DFT results

MS-B86bl run on TiCuNiAl (F-43m) (remark: doubtful: it includes the strain energy of another functional's geometry) finished: energy of mixing from TiCu2Al and TiNi2Al in the Fm-3m structure = -10.81 meV/atom